Simulation summary

| formula | symmetry | system | theory | remark | result |
|---|---|---|---|---|---|
| single Ta atom on suspended single-layer 1T-ZrS2 with one V_S in the top face | - | adatom binding site reached from the lower side | r2SCAN+rVV10 | - | Bader charge of Ta 0.87 e; distance of closest approach between Ta and S atoms 2.34 angstrom; distance of closest approach between Ta and Zr atoms 2.94 angstrom |
| α-cristobalite SiO2(101) with 4.9 single silanols per nm² | - | Ta atom (in Cl3HTa; bonded to H and 3 Cl, and to 2 O of the surface) of the adsorbed product of the step O-TaCl4* + SiH4 → O-TaHCl3* + SiH3Cl (earlier: TaCl5 binds at O-H and loses Cl as HCl), coverage 0.61 per nm² | r2SCAN on r2SCAN+rVV10 geometries | the product may have lower forms | atoms-in-molecules (AIM) charge on Ta in the ground state 2.55 e; Bader charge on Ta in the core-hole state, including the charge of the hole 2.27 e; change in adsorbate Bader electron population from the ground state to the core-hole state (overestimates electron transfer) 0.35 |
| Ru(0001) surface with a 1/4 ML p(2×2) oxygen adlayer in hcp hollow sites | - | Ta atom (bonded to 5 N) of intact adsorbed Ta(NMe2)5, adsorbed at an areal density of 0.99/nm² | r2SCAN on r2SCAN+rVV10 geometries | - | atoms-in-molecules (AIM) charge on Ta in the ground state 2.57 e; Bader charge on Ta in the core-hole state, including the charge of the hole 2.22 e; change in adsorbate Bader electron population from the ground state to the core-hole state (overestimates electron transfer) 0.68 |
| bare Ir(111) slab | - | Ta atom (bonded to 5 Cl, and to 3 Ir of the surface) of intact adsorbed TaCl5, adsorbed at an areal density of 0.98/nm² | r2SCAN on r2SCAN+rVV10 geometries | - | atoms-in-molecules (AIM) charge on Ta in the ground state 2.14 e; Bader charge on Ta in the core-hole state, including the charge of the hole 1.66 e; change in adsorbate Bader electron population from the ground state to the core-hole state (overestimates electron transfer) 1.21 |
| structurally distorted (100)-oriented cubic TaN with a bare surface | - | surface Ta atom (bonded to 5 N, and to C of the adsorbate; 0.6 Å below the adsorbate-free surface's top heavy atom) beside intact adsorbed pyridine, adsorbed at an areal density of 0.65/nm² | r2SCAN on r2SCAN+rVV10 geometries | the thin slab distorts; the surface is metastable, as it has a lower form | atoms-in-molecules (AIM) charge on Ta in the ground state 1.99 e; Bader charge on Ta in the core-hole state, including the charge of the hole 1.46 e |
| bare Ta(110) | - | surface Ta atom (bonded to 10 Ta, and to O of the adsorbate; level with the adsorbate-free surface's top heavy atom; one of 2 alike) beside reacted H2O (split into OH (on Ta) and H (on Ta)), coverage 0.81 per nm² | r2SCAN on r2SCAN+rVV10 geometries | other products may be lower | atoms-in-molecules (AIM) charge on Ta in the ground state 0.13 e; Bader charge on Ta in the core-hole state, including the charge of the hole -0.56 e; peak-to-peak variation of the initial-state tantalum 4f7/2 shift among like atoms 0.17 eV |
| Re | P63/mmc | vacancy-mediated migration of Ta, on the Re sublattice, in a pair with one Re vacancy | r2SCAN | - | tantalum Bader net charge in the minimum-energy state 1.19 e; Ta magnetic moment in the lowest-energy configuration 0.0 μ_B; relaxation volume Ω_rel of the lowest-energy state -1.4 Å3; minimum Ta-Re distance in the ground state 2.72 angstrom |
| Ta atom dissolved interstitially in amorphous TiSi | - | largest interstitial voids as initial sites, relaxed, arithmetic mean over sites | r2SCAN | a learned potential made the glass | Ta Bader charge in the transition state for the lowest-barrier migration hop 0.48 e; Ta Bader volume in the transition state for the lowest-barrier migration hop 17.2 Å3; magnetic moment on Ta at the transition state for the lowest-energy-barrier hop 0.0 μ_B; d_min(Ta–X), X = any atom, at the lowest-energy-barrier saddle point 2.48 angstrom |
| one Ta atom on free-standing monolayer 1H-MoS2 with one S vacancy in the upper face | - | where it lands from above | r2SCAN+rVV10 | - | Bader charge of Ta 0.97 e; Hirshfeld magnetic moment of Ta 0.77 μ_B; total magnetisation 1 μ_B; distance of closest approach between Ta and Mo atoms 2.58 angstrom; distance of closest approach between Ta and S atoms 2.63 angstrom |
| one Ta atom on free-standing monolayer InSe with one Se vacancy in the upper face | - | where it lands from below | r2SCAN+rVV10 | - | Bader charge of Ta 1.22 e; Hirshfeld magnetic moment of Ta 0.56 μ_B; total magnetisation 1 μ_B; distance of closest approach between Ta and Se atoms 2.45 angstrom; distance of closest approach between Ta and In atoms 2.78 angstrom |
| HfN | Fm-3m | Ta_{i} migration | r2SCAN | - | tantalum Bader net charge in the minimum-energy state 0.66 e; Ta magnetic moment in the lowest-energy configuration 0.0 μ_B; relaxation volume Ω_rel of the lowest-energy state 29.2 Å3; minimum Ta-N distance in the ground state 2.04 angstrom; minimum Ta-Hf distance in the ground state 2.30 angstrom |
| TaC | Fm-3m | - | r2SCAN | - | Bader charge of Ta (on the site beside 6 C) 1.96 e; Bader charge of C (on the site beside 6 Ta) -1.96 e |